DFT results

According to r2SCAN+rVV10, BaCdOTe (space group P63mc) has a mh (∥ ab) of 0.56 m0 and a hole effective mass along [001] of 3.6 m0.
At the r2SCAN+U level, MnIn2TeO8 (space group Cmmm) shows a mh* (∥ a) of 1.9 m0, a hole effective mass along [001] of 3.9 m0 and an effective mass of holes in the b direction of 5.4 m0.